At the LAK on r²SCAN geometries level, an O atom (bonded to 2 Ga and 1 Zn; 3.62 Å from the defect) at an O vacancy with one H 3.5 Å away (charge -1; as H on metal; the missing O was bonded to 1 In and 3 Zn; the metals nearest to the vacant site are In at 1.6 Å, In at 1.8 Å, Zn at 2.0 Å, Zn at 3.6 Å and In at 3.9 Å) in a-InGaZnO4 obtained at a quenching rate of 270 K ps⁻¹ (remark: such values missed their lab check; a learned potential made the glass; metals trap two of the electrons, and in HSE06 such forms are almost never as stable as charge +1; includes a lasting rearrangement of the glass) shows a quadrupole coupling C_Q of ¹⁷O of 3.56 MHz. At the HSE06 ΔSCF on r²SCAN+rVV10 geometries level, an O atom (bonded to O and 3 Hf of the surface) of adsorbed atomic O on fluorinated (-111) surface of monoclinic HfO2 with 18.3 F atoms per nm² (coverage 0.76 per nm²) (remark: its lab check passed, but had no case like this; the surface is metastable, as it has a lower form; a bond of the surface opens; less sure, as electrons probably drifted into a level that the hole pulls down) shows a core-level O 1s binding energy (from the vacuum level of the adsorbate-free surface, calibrated to one measured line) of 540.68 eV and a core-level O 1s binding-energy shift (relative to the substrate's own line) of 2.73 eV. According to detailed balance with unit sticking on optB88-vdW//rev-vdW-DF2, HCOOH/Rh(100) (remark: the same calculation in rev-vdW-DF2 missed its lab check on binding energies) has a log10 of the desorption rate constant in s⁻¹ (200 °C) of 7.8, a log10 of the desorption rate constant in s⁻¹ (300 °C) of 9.2 and a log10 of the desorption rate constant in s⁻¹ (400 °C) of 10.1. At the HSE06 on r²SCAN geometries level, an In atom (bonded to 6 O; 3.58 Å from the defect) at interstitial H (charge -1; as a hydroxyl; nearest metals Ga at 2.4 Å, In at 2.6 Å, In at 2.7 Å, In at 2.8 Å and In at 2.9 Å) in amorphous In-Ga oxide (In:Ga = 3:1) (remark: such values missed their lab check, which had only other elements; a learned potential made the glass; metals trap two of the electrons, and in HSE06 such forms are almost never as stable as charge +1; includes a lasting rearrangement of the glass) shows a quadrupole coupling C_Q of ¹¹⁵In of 156 MHz. According to optB88-vdW//rev-vdW-DF2, Al(Me-amd)(CH3)2 adsorbed on Al/Cu-terminated θ-CuAl2(101) (Me-amd: N,N'-dimethylacetamidinate) (remark: the same calculation in rev-vdW-DF2 missed its lab check) has an adsorption energy (negative if bound) of -1.47 eV and a formation energy (against Al(s), CH4(g), NH3(g) and H2(g)) of 2.82 eV. At the HSE06 ΔSCF on r²SCAN geometries level, Be on Ga's site in CuAu-I ordered InGaAs2 in P-4m2 (In and Ga in alternate (001) planes (the real alloy is mostly random), charge -1, atom: Ga with 4 As at 2.47 to 2.49 Å, 4.1 Å from the defect) (remark: such values missed their lab check, which had only other elements; one k-point can split like atoms by about 0.3 eV) shows a core-level Ga 2p binding-energy shift (relative to the perfect crystal) of -0.25 eV. At the HSE06 on r²SCAN geometries level, GaAlAs2 (P-4m2) with Si on 12.5% of the Ga sites (1.4×10²¹ cm⁻³) (ordered alloy, periodic array of neutral dopants, at the undoped r2SCAN lattice, no spin-orbit coupling) (remark: this method missed its lab check) shows a calculated change in the band gap (undoped host with as many electrons in jellium) of -0.018 eV. At the r²SCAN level, C diffusion along the symmetric tilt grain boundary of hcp Ru with boundary plane (11-23) and tilt axis [1-100] (remark: this method missed its lab check) shows an activation energy including any defect formation (along [1-100]) of 0.41 eV, an activation energy including any defect formation (along [11-2-2]) of 1.01 eV, an activation energy in the easiest direction minus the bulk's of -1.04 eV and an activation energy in the easiest direction minus the bulk's, plus the segregation energy of -2.25 eV. According to r²SCAN, one H₂O impurity, intact or dissociated to a hydroxyl pair, in a-Ga-Zn-O (Ga:Zn = 1:1) (charge 0, as two hydroxyls, with O bonded to Zn at 2.01 Å, Zn at 2.04 Å, Zn at 2.07 Å, and O bonded to Zn at 1.95 Å, Zn at 1.97 Å, Zn at 2.15 Å) (remark: a learned potential made the glass) has a highest harmonic wavenumber of the defect's atoms, with the host held of 3740 cm-1 and a mean Bader charge of that O of -1.25 e. According to ωB97M-V/SMD//B3LYP-D4 with no outer waters, the formation of [As(H2PO4)2(OH)4]⁻ from [As(HPO4)(OH)4]⁻ and H3PO4 in water (ligand, in any protonation state: phosphate) (remark: not checked against measurements, and ωB97M-V/SMD's mean absolute error on binding constants is 9.3 log units) has a log10 of the equilibrium constant at 25 °C of 0.9 and a standard Gibbs energy of reaction at 25 °C of -5.4 kJ/mol. At the PBEsol ΔSCF on r²SCAN+rVV10 geometries level, a Cl atom (bonded to 3 Mo of the surface; one of 4 alike) of reacted GeCl4 (split into Ge (on Mo) and 4 × Cl (on Mo)) on bare Mo(110) surface (coverage 0.89 per nm²) (remark: its lab check passed, but had no case like this; other products may be lower) shows a core-level Cl 2p3/2 binding energy (from the Fermi level, calibrated to one measured line) of 199.37 eV. According to r²SCAN on r²SCAN+rVV10 geometries, the adsorbed product of the step Si-H* + Sn(NMe2)4 → Si-Sn(NMe2)3* + HNMe2 on Si0.5Ge0.5(100)-(2×1), with one H on each dimer atom (coverage 0.82 per nm²) (remark: one random arrangement of the alloy; the product may have lower forms) has a shift of the vacuum level by the adsorbate (relative to the adsorbate-free surface) of -0.05 eV. According to LAK on r²SCAN geometries, an O atom (bonded to 2 In and 2 Ga; 3.44 Å from the defect) at an O vacancy with one H 2.6 Å away (charge -1; as H on metal; the missing O was bonded to 2 In and 1 Ga; the metals nearest to the vacant site are In at 1.4 Å, In at 1.9 Å, Ga at 2.2 Å, In at 3.4 Å and In at 3.4 Å) in amorphous ternary oxide containing indium and gallium in a mole ratio of 2 to 1 (remark: such values missed their lab check; a learned potential made the glass; metals trap two of the electrons, and in HSE06 such forms are almost never as stable as charge +1) has a quadrupole coupling C_Q of ¹⁷O of 1.49 MHz. According to r²SCAN+rVV10 on rev-vdW-DF2 geometries, an ordered monolayer of the alcohol C18H38O (R-OH → RO* + ½ H2, R = octadecyl) on clean iridium (111) surface (remark: this kind of calculation missed its lab check) has a packing density with the lowest energy per molecule (out of 3.93, 4.49 and 5.24) of 3.93 molecules/nm². At the r²SCAN level, the P_Ge-P_Ge associate in germanium (at the measured lattice, charge 0, D3d symmetry, atom: one of the defect's two P, with 3 Ge and 1 P as neighbours) (remark: a nearby empty level may soften the modes too much; the cell may be too small; may depend on the cell's size and k-points) shows a single-atom (Einstein) wavenumber (stiffest axis, with all other atoms held) of 317 cm-1, a single-atom (Einstein) wavenumber (middle axis, with all other atoms held) of 317 cm-1 and a single-atom (Einstein) wavenumber (softest axis, with all other atoms held) of 156 cm-1. At the transition-state theory on HSE06//r²SCAN+rVV10 level, a single Sn adatom on monolayer MoTe2 (remark: the same calculation in r2SCAN+rVV10 missed its lab check on barriers; functionals disagree on its spin; the prefactor is assumed, and may be tenfold off; only a scale, as the barrier is under 3 kT) shows a rate per path of hopping in the easiest direction (250 °C) of 1.1e+12 s⁻¹ and a rate per path of hopping in the easiest direction (400 °C) of 2.3e+12 s⁻¹. According to harmonic transition-state theory on r²SCAN+rVV10//rev-vdW-DF2, the surface reaction SiBrCl2_ads → SiCl2_ads + Br_ads on tetragonal MoSi2(110) terminated by both Mo and Si atoms (remark: the same calculation in rev-vdW-DF2 missed its lab check on barriers) has a log10 of the forward rate constant in s⁻¹ (200 °C) of 12.9, a log10 of the forward rate constant in s⁻¹ (300 °C) of 12.9, a log10 of the forward rate constant in s⁻¹ (400 °C) of 12.9 and a log10 of the backward rate constant in s⁻¹ (300 °C, per site at unit coverages) of 10.0. At the r²SCAN-D4/SMD//B3LYP-D4 level, the reaction in water in which HF, acting with H3PO4, cleaves the Si–N bond of a Si(CH3)3-NHSiH3 cluster used to model SiCN (3 further explicit waters, etchant at 1 mol/L, its parts already together, direct path with no adduct) (remark: this method missed its lab check) shows a Gibbs energy of the reactant complex relative to the separated reactants (25 °C) of 0.4 kJ/mol, a Gibbs energy of the transition state relative to the separated reactants (Si-F forms, Si-N breaks and H transfer, 25 °C) of 32.6 kJ/mol and a Gibbs energy of the product complex relative to the separated reactants (25 °C) of -51.2 kJ/mol. According to HSE, an N dangling bond (backed by three Ga) with added F near the interface of Si3N4 on the polar faces of GaN (1.0 Å into the GaN from interface 2, the N face, (000-1), of GaN against Si3N4) (remark: one site in one model; the passivant doesn't stay bonded at the defect; the defect moves or rebonds away from this site; its depth differs with its charge) has a net spin moment (charge state -2) of 0.00 μB, a length of the F atom's shortest bond, to Si (charge state -2) of 1.660 Å and an intrinsic atomic orbital (IAO) charge of the F atom (charge state -2) of -0.57 e. According to PBE0-D3(BJ)//ωB97X-D3(BJ), the gas-phase dissociative ionization e⁻ + PH(NEtMe)2 → P(NEtMe)2 + H⁺ + 2 e⁻ (remark: not checked against measurements) has a thermochemical threshold energy at 0 K of 16.73 eV. At the r²SCAN ΔSCF on HSE06 geometries level, an O atom (bonded to 1 Al at 1.86 Å and 2 Zr at 2.09 to 2.14 Å; 2.3 Å from the defect's centre; 0.1 Å into the amorphous ZrO2 from the interface) at an O vacancy (charge +2; 1.8 Å into the amorphous ZrO2 from the interface) in a stack of amorphous Al2O3 with an amorphous ZrO2 overlayer (remark: atoms' shifts narrowly missed their lab check; one small model of the interface; includes a wider rearrangement of the stack) shows a core-level O 1s binding-energy shift (relative to the mean line inside the amorphous ZrO2 without the defect) of 0.98 eV. At the RPBE//r²SCAN+rVV10 level, the etch step (*N)2(*NH)SiF + HCl(g) + NH3(g) → (*N)2SiClF···*NH2 + NH3(g) (HCl adding across the Si-N back bond (to *NH), with NH3 as the proton's relay) on β-Si3N4(0001) with NH2 and NH coverages of 6.0 and 6.0 nm⁻² (1.50 nm² cell) (remark: not checked against measurements; a proton is already shared or passed in the adsorbed state) shows a co-adsorption energy of both molecules before reaction (negative if bound) of -0.77 eV. At the HSE level, oxygen interstitial near the heterointerface of an amorphous Al2O3 film on amorphous SiO2 (5.5 Å into the amorphous Al2O3 from interface 2, bonded to 1 O at charge +2, bonded to 2 Al at charge -2) (remark: one site in one model; the glass itself may hold the carrier; includes a wider rearrangement of the stack; not converged with the cell's size; an unsure charge correction; this method missed its lab check; includes rebonding) shows a vertical level above valence band of amorphous Al2O3 (charge +2 to +1) of 2.31 eV, a relaxation energy after the vertical transition (charge +2 to +1) of 2.01 eV and a mass-weighted displacement ΔQ between the charge states (+2/+1) of 3.4 amu^½ Å. According to RPBE, bulk diffusion of Zn in Cu (remark: the same calculation in r2SCAN missed its lab check) has an energy of the substitutional Zn above the most stable state of Zn there of 0.00 eV and an energy of the pair of substitutional Zn and a vacancy on Cu sites above the most stable state of Zn there of 0.94 eV.